According to r2SCAN+rVV10, a slab model of the monoclinic Hf0.5Zr0.5O2 (010) surface (P21/c, free-standing, 6 cation layers) (Hf and Zr in alternate planes, bare) (remark: not checked against measurements) has an average bond length d_avg in cation layer 1 from the surface (mean of both sides of the slab) of 2.084 angstrom, an average bond length d_avg in cation layer 2 from the surface (mean of both sides of the slab) of 2.136 angstrom and an average bond length d_avg in cation layer 3 from the surface (mean of both sides of the slab) of 2.127 angstrom. At the r2SCAN+rVV10 level, a free-standing (110) film of 6 cation layers cut from tetragonal (P42/nmc) ZrO2 (indexed on a 3.6 × 3.6 × 5.2 Å cell, with 2 HF taken up on each face per 26 Å² cell) (remark: not checked against measurements) shows an average bond length d_avg in cation layer 1 from the surface (mean of both sides of the slab) of 2.179 angstrom, an average bond length d_avg in cation layer 2 from the surface (mean of both sides of the slab) of 2.138 angstrom and an average bond length d_avg in cation layer 3 from the surface (mean of both sides of the slab) of 2.159 angstrom. According to r2SCAN+rVV10, a freestanding (100)-oriented tetragonal HfO2 (P42/nmc) thin film with a thickness of 8 cation layers (indexed on a 3.6 × 3.6 × 5.2 Å cell, with 3 × (O replaced by NH) on each face per 37 Å² cell) (remark: not checked against measurements; it may have no barrier to the lower form; only metastable) has an average bond length d_avg in cation layer 1 from the surface (mean of both sides of the slab) of 2.140 angstrom, an average bond length d_avg in cation layer 2 from the surface (mean of both sides of the slab) of 2.152 angstrom, an average bond length d_avg in cation layer 3 from the surface (mean of both sides of the slab) of 2.168 angstrom and an average bond length d_avg in cation layer 4 from the surface (mean of both sides of the slab) of 2.148 angstrom. At the r2SCAN+rVV10 level, an unsupported (100) slab of rutile TiO2 (space group P42/mnm) containing 6 cation layers (2×2 cell, with 3 NH3 taken up on each face per 54 Å² cell) (remark: not checked against measurements) shows an average bond length d_avg in cation layer 1 from the surface (mean of both sides of the slab) of 1.931 angstrom, an average bond length d_avg in cation layer 2 from the surface (mean of both sides of the slab) of 1.945 angstrom and an average bond length d_avg in cation layer 3 from the surface (mean of both sides of the slab) of 1.951 angstrom. According to r2SCAN+rVV10, a free-standing β-Ga2O3 (001) slab (C2/m phase) with 6 cation layers (indexed on a 12.2 × 3.0 × 5.8 Å cell, 2×1 cell, with 2 × (O replaced by NH) on each face per 37 Å² cell) (remark: not checked against measurements) has an average bond length d_avg in cation layer 1 from the surface (mean of both sides of the slab) of 1.896 angstrom, an average bond length d_avg in cation layer 2 from the surface (mean of both sides of the slab) of 1.910 angstrom and an average bond length d_avg in cation layer 3 from the surface (mean of both sides of the slab) of 1.933 angstrom. At the r2SCAN+rVV10 level, an isolated slab of 8 cation layers cleaved from bulk α-Al2O3 (corundum, R-3c) along the (0001) plane (indexed on a 4.8 × 4.8 × 13.0 Å cell, with 2 HF taken up on each face per 20 Å² cell) (remark: not checked against measurements; sensitive to the arrangement of H) shows an average nearest-neighbour bond length in cation plane 1 starting from the higher-vacuum-level face of 1.830 angstrom, an average nearest-neighbour bond length in cation plane 2 starting from the higher-vacuum-level face of 1.900 angstrom, an average nearest-neighbour bond length in cation plane 3 starting from the higher-vacuum-level face of 1.899 angstrom, an average nearest-neighbour bond length in cation plane 4 starting from the higher-vacuum-level face of 1.898 angstrom, an average nearest-neighbour bond length in cation plane 5 starting from the higher-vacuum-level face of 1.898 angstrom and an average nearest-neighbour bond length in cation plane 6 starting from the higher-vacuum-level face of 1.899 angstrom.